## aqueous oxidation of the Ge-Si bond of Ge(OH)-Si at a corner of a ten-atom cage cut from silicon and capped with H, as on a (111) face, with Si elsewhere (a cluster model of SiGe) by H2O2, 3 further explicit waters, etchant at 1 mol/L, multistep oxidation
ωB97M-V/SMD//B3LYP-D4 results
remark: this method missed its lab check; ωB97M-V's barriers for Ge and SiGe are far above those from measured etch rates
gas-phase electronic energy component of the Gibbs free energy of activation at 25 °C: -18.0 kJ mol⁻¹
continuum solvation component of the Gibbs free energy barrier at 25 °C: 49.7 kJ mol⁻¹
vibrational zero-point term in the activation Gibbs energy at T = 25 °C: 0.7 kJ mol⁻¹
ΔH_therm contribution to ΔG‡(25 °C): 1.6 kJ mol⁻¹
−TΔS contribution to ΔG‡ at 25 °C: 52.5 kJ mol⁻¹

## attack of two HF molecules in water that cleaves the Mo–O bond of MoO₂(OH)-OMoO₂OH (a molecular model of MoO₃), 3 further explicit waters, etchant at 1 mol/L, its parts already together, a path on which the metal first binds the new group
ωB97M-V/SMD//B3LYP-D4 results
remark: this method missed its lab check; a lower path may exist; the metal has fewer neighbors than in many solids, so may react far more easily than its film; the metal may hold too few waters; ωB97M-V's barriers on metals are below measured ones; forms with a further bridge, which can be much lower, were left out
gas-phase electronic energy component of the Gibbs free energy of activation at 25 °C: -15.0 kJ mol⁻¹
continuum solvation component of the Gibbs free energy barrier at 25 °C: 38.9 kJ mol⁻¹
vibrational zero-point term in the activation Gibbs energy at T = 25 °C: -1.0 kJ mol⁻¹
ΔH_therm contribution to ΔG‡(25 °C): -0.4 kJ mol⁻¹
−TΔS contribution to ΔG‡ at 25 °C: -0.9 kJ mol⁻¹

## hydrolysis of the Si–O bond of Si(CH₃)₂F-OSiH₃ (a low-k organosilicate cluster model) in aqueous solution, 3 further explicit waters, in pure water, associative path
ωB97M-V/SMD//B3LYP-D4 results
remark: this method missed its lab check
gas-phase electronic energy component of the Gibbs free energy of activation at 25 °C: 70.2 kJ mol⁻¹
continuum solvation component of the Gibbs free energy barrier at 25 °C: -28.2 kJ mol⁻¹
vibrational zero-point term in the activation Gibbs energy at T = 25 °C: 6.5 kJ mol⁻¹
ΔH_therm contribution to ΔG‡(25 °C): -1.6 kJ mol⁻¹
−TΔS contribution to ΔG‡ at 25 °C: 47.9 kJ mol⁻¹

## Si-O bond breaking by H₃PO₄(aq) in SiO₂ modeled as a SiF₃-OSi(OH)₃ cluster, 1 further explicit water, etchant at 1 mol/L, associative path
ωB97M-V/SMD//B3LYP-D4 results
remark: this method missed its lab check
gas-phase electronic energy component of the Gibbs free energy of activation at 25 °C: -49.7 kJ mol⁻¹
continuum solvation component of the Gibbs free energy barrier at 25 °C: 29.0 kJ mol⁻¹
vibrational zero-point term in the activation Gibbs energy at T = 25 °C: 8.3 kJ mol⁻¹
ΔH_therm contribution to ΔG‡(25 °C): -4.1 kJ mol⁻¹
−TΔS contribution to ΔG‡ at 25 °C: 62.5 kJ mol⁻¹

## Si-C bond rupture in the SiF₃-CH₂Cl model cluster by acid hydrolysis with H₃O⁺(aq), representing a pristine or plasma-processed low-k film, 3 further explicit waters, etchant at 1 mol/L, associative path
ωB97M-V/SMD//B3LYP-D4 results
remark: this method missed its lab check; probably too high, as the hydronium must stay beside the bond
gas-phase electronic energy component of the Gibbs free energy of activation at 25 °C: 188.1 kJ mol⁻¹
continuum solvation component of the Gibbs free energy barrier at 25 °C: -72.2 kJ mol⁻¹
vibrational zero-point term in the activation Gibbs energy at T = 25 °C: 3.4 kJ mol⁻¹
ΔH_therm contribution to ΔG‡(25 °C): -6.4 kJ mol⁻¹
−TΔS contribution to ΔG‡ at 25 °C: 66.8 kJ mol⁻¹

## Si(OH)₃-NHSiH₃ + HF reaction in water (Si–N bond breaking, silicon nitride cluster model), 6 further explicit waters, etchant at 1 mol/L, associative path
ωB97M-V/SMD//B3LYP-D4 results
remark: this method missed its lab check; ωB97M-V's Si-N barriers are far below those from measured etch rates
gas-phase electronic energy component of the Gibbs free energy of activation at 25 °C: -41.0 kJ mol⁻¹
continuum solvation component of the Gibbs free energy barrier at 25 °C: 5.5 kJ mol⁻¹
vibrational zero-point term in the activation Gibbs energy at T = 25 °C: 22.9 kJ mol⁻¹
ΔH_therm contribution to ΔG‡(25 °C): -3.0 kJ mol⁻¹
−TΔS contribution to ΔG‡ at 25 °C: 61.1 kJ mol⁻¹

## F⁻-mediated splitting of WO₂(OH)-OWO₂OH (WO₃ model cluster) at its W–O bond under aqueous conditions, 2 further explicit waters, etchant at 1 mol/L, a path on which the metal first binds the new group
ωB97M-V/SMD//B3LYP-D4 results
remark: this method missed its lab check; the metal has fewer neighbors than in many solids, so may react far more easily than its film; the metal may hold too few waters; ωB97M-V's barriers on metals are below measured ones; forms with a further bridge, which can be much lower, were left out
gas-phase electronic energy component of the Gibbs free energy of activation at 25 °C: 25.7 kJ mol⁻¹
continuum solvation component of the Gibbs free energy barrier at 25 °C: 25.0 kJ mol⁻¹
vibrational zero-point term in the activation Gibbs energy at T = 25 °C: -16.1 kJ mol⁻¹
ΔH_therm contribution to ΔG‡(25 °C): -2.6 kJ mol⁻¹
−TΔS contribution to ΔG‡ at 25 °C: 5.4 kJ mol⁻¹

## combined attack of HF and H₃O⁺ on an InCl₂(H₂O)-NHIn(OH)₂(H₂O) cluster representing InN with In–N bond rupture in aqueous medium, 3 further explicit waters, etchant at 1 mol/L, its parts already together, a path on which the metal first binds the new group
ωB97M-V/SMD//B3LYP-D4 results
remark: this method missed its lab check; the metal has fewer neighbors than in many solids, so may react far more easily than its film; the metal may hold too few waters; ωB97M-V's barriers on metals are below measured ones; forms with a further bridge, which can be much lower, were left out
gas-phase electronic energy component of the Gibbs free energy of activation at 25 °C: 113.4 kJ mol⁻¹
continuum solvation component of the Gibbs free energy barrier at 25 °C: -42.2 kJ mol⁻¹
vibrational zero-point term in the activation Gibbs energy at T = 25 °C: -7.4 kJ mol⁻¹
ΔH_therm contribution to ΔG‡(25 °C): 0.4 kJ mol⁻¹
−TΔS contribution to ΔG‡ at 25 °C: -0.6 kJ mol⁻¹

## the aqueous cleavage of the Si-N bond of Si(OH)3-NHSi(OH)3 (a cluster model of silicon nitride) by two HF, 3 further explicit waters, etchant at 1 mol/L, its parts already together, associative path
ωB97M-V/SMD//B3LYP-D4 results
remark: this method missed its lab check; ωB97M-V's Si-N barriers are far below those from measured etch rates
gas-phase electronic energy component of the Gibbs free energy of activation at 25 °C: -60.0 kJ mol⁻¹
continuum solvation component of the Gibbs free energy barrier at 25 °C: 21.5 kJ mol⁻¹
vibrational zero-point term in the activation Gibbs energy at T = 25 °C: 14.1 kJ mol⁻¹
ΔH_therm contribution to ΔG‡(25 °C): -4.2 kJ mol⁻¹
−TΔS contribution to ΔG‡ at 25 °C: 64.3 kJ mol⁻¹

## aqueous cleavage of the Si-O bond of Si(OH)3-OB(OH)3⁻ (a cluster model of borosilicate glass) by OH⁻ with N(CH3)4⁺, 3 further explicit waters, etchant at 1 mol/L, its parts already together, associative path
ωB97M-V/SMD//B3LYP-D4 results
remark: this method missed its lab check
gas-phase electronic energy component of the Gibbs free energy of activation at 25 °C: 52.5 kJ mol⁻¹
continuum solvation component of the Gibbs free energy barrier at 25 °C: 0.1 kJ mol⁻¹
vibrational zero-point term in the activation Gibbs energy at T = 25 °C: 3.8 kJ mol⁻¹
ΔH_therm contribution to ΔG‡(25 °C): -4.9 kJ mol⁻¹
−TΔS contribution to ΔG‡ at 25 °C: 12.5 kJ mol⁻¹

## the aqueous oxidation of the Si-P bond of SiH2(OH)-PH2 (a cluster model of phosphorus-doped silicon) by peracetic acid with HF, 3 further explicit waters, etchant at 1 mol/L, its parts already together, multistep oxidation
ωB97M-V/SMD//B3LYP-D4 results
remark: this method missed its lab check; a lower path may exist
gas-phase electronic energy component of the Gibbs free energy of activation at 25 °C: 51.1 kJ mol⁻¹
continuum solvation component of the Gibbs free energy barrier at 25 °C: -14.0 kJ mol⁻¹
vibrational zero-point term in the activation Gibbs energy at T = 25 °C: 2.7 kJ mol⁻¹
ΔH_therm contribution to ΔG‡(25 °C): -0.4 kJ mol⁻¹
−TΔS contribution to ΔG‡ at 25 °C: 50.3 kJ mol⁻¹

## H₂O₂ cleavage of the Sc-N bond in ScCl₂(H₂O)-NHSc(OH)₂(H₂O), a cluster model of ScN, in aqueous solution, with the O-O bond of H₂O₂ left intact, 3 further explicit waters, etchant at 1 mol/L, a path on which the metal first binds the new group
ωB97M-V/SMD//B3LYP-D4 results
remark: this method missed its lab check; rough, as its top isn't a saddle; the metal has fewer neighbors than in many solids, so may react far more easily than its film; the metal may hold too few waters; ωB97M-V's barriers on metals are below measured ones; forms with a further bridge, which can be much lower, were left out
gas-phase electronic energy component of the Gibbs free energy of activation at 25 °C: 189.0 kJ mol⁻¹
continuum solvation component of the Gibbs free energy barrier at 25 °C: -112.0 kJ mol⁻¹
vibrational zero-point term in the activation Gibbs energy at T = 25 °C: -11.6 kJ mol⁻¹
ΔH_therm contribution to ΔG‡(25 °C): 1.2 kJ mol⁻¹
−TΔS contribution to ΔG‡ at 25 °C: -6.1 kJ mol⁻¹

## aq. H₂O₂ oxidation of AlCl₂(H₂O)-PH₂ (Al-P bond, AlP cluster model), 3 further explicit waters, etchant at 1 mol/L, multistep oxidation
ωB97M-V/SMD//B3LYP-D4 results
remark: this method missed its lab check; probably too high, as this functional overestimates saddles with a long O-O bond; the metal has fewer neighbors than in many solids, so may react far more easily than its film; the metal may hold too few waters; ωB97M-V's barriers on metals are below measured ones
gas-phase electronic energy component of the Gibbs free energy of activation at 25 °C: 62.3 kJ mol⁻¹
continuum solvation component of the Gibbs free energy barrier at 25 °C: 17.8 kJ mol⁻¹
vibrational zero-point term in the activation Gibbs energy at T = 25 °C: -0.6 kJ mol⁻¹
ΔH_therm contribution to ΔG‡(25 °C): -2.7 kJ mol⁻¹
−TΔS contribution to ΔG‡ at 25 °C: 6.5 kJ mol⁻¹

## Ga–O scission by HCl(aq) in a cluster model of In, Ga, Zn or Sn oxide such as IGZO or ITO (Ga(OH)₂(H₂O)–OIn(OH)₂(H₂O)), 3 further explicit waters, etchant at 1 mol/L, its parts already together, a path on which the metal first binds the new group
ωB97M-V/SMD//B3LYP-D4 results
remark: this method missed its lab check; the metal has fewer neighbors than in many solids, so may react far more easily than its film; the metal may hold too few waters; ωB97M-V's barriers on metals are below measured ones; forms with a further bridge, which can be much lower, were left out
gas-phase electronic energy component of the Gibbs free energy of activation at 25 °C: 64.0 kJ mol⁻¹
continuum solvation component of the Gibbs free energy barrier at 25 °C: -27.6 kJ mol⁻¹
vibrational zero-point term in the activation Gibbs energy at T = 25 °C: -4.9 kJ mol⁻¹
ΔH_therm contribution to ΔG‡(25 °C): 1.2 kJ mol⁻¹
−TΔS contribution to ΔG‡ at 25 °C: -2.6 kJ mol⁻¹

## the aqueous cleavage of the Si-O bond of Si(OH)2-O in the ring Si(OH)2O(SiH2O) (a cluster model of strained SiO2) by water (helped by NH3), 3 further explicit waters, etchant at 1 mol/L, associative path
ωB97M-V/SMD//B3LYP-D4 results
remark: this method missed its lab check
gas-phase electronic energy component of the Gibbs free energy of activation at 25 °C: -42.7 kJ mol⁻¹
continuum solvation component of the Gibbs free energy barrier at 25 °C: 2.4 kJ mol⁻¹
vibrational zero-point term in the activation Gibbs energy at T = 25 °C: 9.4 kJ mol⁻¹
ΔH_therm contribution to ΔG‡(25 °C): -2.2 kJ mol⁻¹
−TΔS contribution to ΔG‡ at 25 °C: 55.7 kJ mol⁻¹

## the aqueous cleavage of the Ta-O bond of TaO(OH)2-OTaO(OH)2 (a cluster model of Ta2O5) by F⁻, 2 further explicit waters, etchant at 1 mol/L, a path on which the metal first binds the new group
ωB97M-V/SMD//B3LYP-D4 results
remark: this method missed its lab check; rough, as its top isn't a saddle; the metal has fewer neighbors than in many solids, so may react far more easily than its film; the metal may hold too few waters; ωB97M-V's barriers on metals are below measured ones; forms with a further bridge, which can be much lower, were left out
gas-phase electronic energy component of the Gibbs free energy of activation at 25 °C: 25.0 kJ mol⁻¹
continuum solvation component of the Gibbs free energy barrier at 25 °C: 26.3 kJ mol⁻¹
vibrational zero-point term in the activation Gibbs energy at T = 25 °C: -5.7 kJ mol⁻¹
ΔH_therm contribution to ΔG‡(25 °C): 0.6 kJ mol⁻¹
−TΔS contribution to ΔG‡ at 25 °C: -2.9 kJ mol⁻¹